{"formula": "F-terminated TiN(111) (a full F monolayer on the sites of the next N layer)", "case": "(dimethylamino)trimethylsilane adsorbed, 0.93 nm² cell", "xc": "transition-state theory on optB88-vdW//r2SCAN+rVV10", "remark": "not checked against measurements", "E_a(molecular desorption, 250 °C) in the Arrhenius rate law [eV]": 0.54, "log10 of the rate coefficient for molecular desorption in s⁻¹ at 150 °C": 10.3, "log10 of the rate coefficient for molecular desorption in s⁻¹ at 250 °C": 11.6, "log10 of the rate coefficient for molecular desorption in s⁻¹ at 350 °C": 12.4, "log10 of the rate coefficient for molecular desorption in s⁻¹ at 450 °C": 12.9}
{"formula": "a-SiO2 slab with 4.1 surface OH per nm²", "case": "MoO2Cl2 adsorbed on a full inhibitor layer of benzotriazole (bound by benzotriazole + OH* → C6H4N3* + H2O; 2.1 per nm²), less one molecule per cell,, 1.45 nm² cell", "xc": "transition-state theory on r2SCAN+rVV10", "remark": "not checked against measurements; a better pose may have been missed; one patch of a glass that a learned potential made; the reference layer relaxed to a lower form; the slab has a lower form; with estimated vibrations", "E_a(molecular desorption, 400 °C) in the Arrhenius rate law [eV]": 0.85, "log10 of the pre-exponential factor for molecular desorption in s⁻¹ at 400 °C": 17.5, "log10 of the rate coefficient for molecular desorption in s⁻¹ at 250 °C": 9.3, "log10 of the rate coefficient for molecular desorption in s⁻¹ at 400 °C": 11.1, "log10 of the rate coefficient for molecular desorption in s⁻¹ at 550 °C": 12.3}
{"formula": "amorphous Si3N4 film surface with NH2 and NH site densities of 4.3 and 4.3 nm⁻², respectively", "case": "methylsilane adsorbed, 1.16 nm² cell", "xc": "transition-state theory on optB88-vdW//r2SCAN+rVV10", "remark": "not checked against measurements; one patch of a glass that a learned potential made; the slab has a lower form", "E_a(molecular desorption, 250 °C) in the Arrhenius rate law [eV]": 0.37, "log10 of the rate coefficient for molecular desorption in s⁻¹ at 150 °C": 11.3, "log10 of the rate coefficient for molecular desorption in s⁻¹ at 250 °C": 12.2, "log10 of the rate coefficient for molecular desorption in s⁻¹ at 350 °C": 12.8, "log10 of the rate coefficient for molecular desorption in s⁻¹ at 450 °C": 13.1}
{"formula": "bare W(110)", "case": "(cyclopentadienyl)tris(dimethylamido)zirconium adsorbed on a full inhibitor layer of aniline (bound by aniline → C6H6N* + ½ H2; 2.0 per nm²), less one molecule per cell,, 1.48 nm² cell", "xc": "transition-state theory on rev-vdW-DF2//r2SCAN+rVV10", "remark": "not checked against measurements; with estimated vibrations", "E_a(molecular desorption, 250 °C) in the Arrhenius rate law [eV]": 1.32, "log10 of the rate coefficient for molecular desorption in s⁻¹ at 150 °C": 8.4, "log10 of the rate coefficient for molecular desorption in s⁻¹ at 250 °C": 11.4}